[ωB97M-V/C-PCM//B3LYP-D4] Si-N bond-breaking step for H-rich SiN_x:H or polysilazane (cluster model SiH(NH2)2-NHSiH3) reacting with the HF/H3O⁺ pair in water, with 3 extra water molecules treated explicitly, 1 mol L⁻¹ preassembled etchant, via an associative pathway (remark: this method missed its lab check): Gibbs energy of the third intermediate relative to the separated reactants (adduct, 25 °C) = -149.9 kJ/mol, Gibbs energy of the fourth transition state relative to the separated reactants (Si-N breaks, 25 °C) = -131.1 kJ/mol, Gibbs energy of the product complex relative to the separated reactants (25 °C) = -155.9 kJ/mol
[ωB97M-V/C-PCM//B3LYP-D4] aqueous-phase Hf–O bond breaking by the HF2⁻ anion in hafnium silicate modeled by the Hf(OH)3-OSi(OH)3 cluster, 3 additional explicit waters, etchant concentration 1 mol/L, via initial coordination of the entering group to the metal (remark: this method missed its lab check; includes the metal's uptake of water; the metal may hold too few waters; forms with a further bridge, which can be much lower, were left out): Gibbs energy of the third intermediate relative to the separated reactants (with the bond whole and a new group other than water on the metal, 25 °C) = -122.0 kJ/mol, Gibbs energy of the product complex relative to the separated reactants (25 °C) = -128.6 kJ/mol